Simulation summary

Formula, Theory, Remark, Work of separation [J/m²]
Ag₂F(011̄1) (P3̄m1)/MgF₂(110) (P4₂/mnm), r2SCAN+rVV10, this method failed a lab check: work of separation, 1.20